First-principles data

Compound	Symmetry	Case	Method	Remark	Bulk modulus [GPa]
FeNiPt2	P-1	-	PET-OMat-S (machine-learned potential)	-	168
ordered Al0.75Ga0.25SF	P3m1, #156	-	r²SCAN+D3(BJ)	-	36
Cu2BiSbS2Cl4	Amm2, #38	-	PET-MAD-S 1.6 (machine-learned potential)	-	40
BaFeSeO6	P312	on the lattice of BaFeTeO6	DFT (PBEsol)	-	77
BaHSeI	P63mc	-	SevenNet-0 (machine-learned potential)	-	15
AgMnSnSe4	Imma, #74	-	DFT (PBEsol)	-	59
ScZnAlSn	Pmmm, #47	-	HSE12s	-	76
LuF3	P63/m, #176	-	PBEsol+U	-	82
Sr2AuZn2Sb3	P63/mmc	at 0.5 GPa	DFT (PBEsol)	-	53
Sc5Co4In	P4/mmm, #123	-	PET-OMat-S (machine-learned potential)	-	92
BeCd2SSe2	Cm, #8	-	HSE06 hybrid DFT	-	61
Rh2Sn3Pb	Fmm2, #42	-	r2SCAN meta-GGA	-	113
Zr3Co2Cu	P4/mmm, #123	-	MACE-MPA-0 (machine-learned potential)	-	120
GeSb	R3m, #160	-	r²SCAN+rVV10	-	30
Li2PbCrO4	I-42m, #121	-	r2SCAN meta-GGA	doubtful: the cell is unstable against strain in DFT	90
AlInSe3	R3m, #160	-	r²SCAN+D3(BJ)	-	37
L12 Ni3Ge	Pm-3m, #221	lattice fixed to that of Mn3Ge	PET-OMat-S (machine-learned potential)	-	133
SrSn3Ti4O12	Amm2	-	MACE-MPA-0+D3(BJ) (machine-learned potential)	-	58
In4B3As7	R3m, #160	-	PET-OMAD-S (machine-learned potential)	-	67
Ta5VRhSb	Pmm2, #25	-	SevenNet-l3i5 (machine-learned potential)	-	183
Cd7ZnS6Se2	P3m1	-	SevenNet-0 (machine-learned potential)	-	50
SbAsTe3	P21/m, #11	-	PET-OMat-S (machine-learned potential)	-	20
NiMg3	Pm-3m, #221	-	PET-OMat-S (machine-learned potential)	-	61
B5PAs2Sb2	I-4m2, #119	-	PET-OMAD-S+D3(BJ) (machine-learned potential)	-	131